First-principles data

Task: estimate the PBE+rVV10L result for SnGe7 (Cm) (at 1 GPa).
Answer: average DOS within approximately ±0.2 eV of the Fermi level 0.041 states/eV per atom

Q: What does DFT (r2SCAN) give for TiNbV2N4 (P3m1, trigonal) ((0001) plane strained biaxially by -4.5%)?
A: The average DOS within approximately ±0.2 eV of the Fermi level is 0.554 states/eV per atom.

Task: estimate the DFT (r2SCAN) result for VPtNi (Pmmm, orthorhombic).
Answer: average DOS within approximately ±0.2 eV of the Fermi level 0.758 states/eV per atom

Task: estimate the DFT-PBE result for MnCuCd2 (P4/mmm, tetragonal).
Answer: average DOS within approximately ±0.2 eV of the Fermi level 0.617 states/eV per atom, near-E_F spin polarization -50.96 % and maximum spin magnetic moment on a single atom 3.720 μ_B